First-principles data

Calculations on a (100)-oriented surface of Zr4RhGa in #97 (film thickness 9.9 Å) with HSE06 hybrid DFT yield a calculated E_gap of 0.00 eV.
Calculations on a (110)-oriented surface of MgSiO3 post-perovskite in #63 (film thickness 10.3 Å) with TASK yield an ionization potential (IP) of 6.08 eV.
Calculations on a (10-10)-oriented surface of Sc3PdAl3Si2 in #189 (film thickness 22.8 Å) with WC yield a work function φ of 2.96 eV.
With PET-MAD-S 1.6 (machine-learned potential), we obtain for a neutral selenium vacancy (VSe) (site 2 of 9) in ordered PtSe1.8Te0.2 in #156 (relative to the pure elements, supercell of 60 atoms) (remark: doubtful: it includes the strain energy of another functional's geometry) a ΔE_f of 2.24 eV.
Calculations on chromium on the ruthenium site (CrRu) in B20 RuSi (1 out of 16) with r2SCAN meta-GGA yield a lattice constant a of 4.700 angstrom, an avg. dopant–NN distance (13 neighbors) of 2.679 angstrom and a change in average atomic volume of -0.279 %.
Calculations on a neutral S-on-Se antisite (site 5 of 5) in TaSn2SSe5 in P3m1 (36-atom cell) with r²SCAN+rVV10 yield a density of states within about 0.4 eV of the Fermi energy of 0.238 states/eV per atom.
With HSE06 hybrid DFT, we obtain for VW2Ge3Si3 in I4mm a density of states within about 0.4 eV of the Fermi energy of 0.221 states/eV per atom.
Calculations on Ti2Ru4PtAl3 in #160 with r2SCAN meta-GGA yield a density of states within about 0.2 eV of the Fermi energy of 0.334 states/eV per atom.